a single Ti adatom at a type-A step edge (square microfacet) of Au(111) was studied in RPBE (remark: the same calculation in r2SCAN+rVV10 missed its lab check on barriers; a lower route may have been missed; the adatom is metastable, as it's lower once it enters or rearranges the surface; it may sink or react before it hops), where its hopping barrier on the upper terrace equals 0.087 eV, its barrier for descending the step by a hop, from its upper edge equals 0.607 eV and its Ehrlich-Schwoebel barrier by a hop (descent saddle less terrace saddle) equals 0.520 eV. Within RPBE, a single Sb adatom at a type-A step edge (square microfacet) of Ru(0001) (remark: the same calculation in r2SCAN+rVV10 missed its lab check on barriers) is found to have a hopping barrier on the upper terrace of 0.185 eV, a hopping barrier along the step's foot of 0.549 eV, a barrier for descending the step by a hop, from its upper edge of 0.347 eV, a Ehrlich-Schwoebel barrier by a hop (descent saddle less terrace saddle) of 0.267 eV, a barrier for descending the step by exchange, from its upper edge of 0.795 eV and a Ehrlich-Schwoebel barrier by exchange (descent saddle less terrace saddle) of 0.715 eV. Mg/Rh(111) (single adatom, B step, triangular microfacet) was studied in RPBE (remark: the same calculation in r2SCAN+rVV10 missed its lab check on barriers), where its hopping barrier on the upper terrace equals 0.078 eV, its hopping barrier along the step's foot equals 0.246 eV, its barrier for descending the step by a hop, from its upper edge equals 0.540 eV, its Ehrlich-Schwoebel barrier by a hop (descent saddle less terrace saddle) equals 0.511 eV, its barrier for descending the step by exchange, from its upper edge equals 0.648 eV and its Ehrlich-Schwoebel barrier by exchange (descent saddle less terrace saddle) equals 0.618 eV. a Sb monomer at a close-packed step on Al(100) was studied in r2SCAN+rVV10 (remark: this method missed its lab check on barriers), where its hopping barrier on the upper terrace equals 0.730 eV, its hopping barrier along the step's foot equals 0.424 eV, its barrier for descending the step by a hop, from its upper edge equals 0.938 eV, its Ehrlich-Schwoebel barrier by a hop (descent saddle less terrace saddle) equals 0.216 eV, its barrier for descending the step by exchange, from its upper edge equals 1.156 eV and its Ehrlich-Schwoebel barrier by exchange (descent saddle less terrace saddle) equals 0.434 eV. Within DFT-PBEsol, a single Au adatom at a B step (with a triangular microfacet) of Ir(111) (remark: the same calculation in r2SCAN+rVV10 missed its lab check on barriers) is found to have a hopping barrier on the upper terrace of 0.177 eV, a hopping barrier along the step's foot of 0.547 eV, a barrier for descending the step by a hop, from its upper edge of 0.269 eV and a Ehrlich-Schwoebel barrier by a hop (descent saddle less terrace saddle) of -0.070 eV.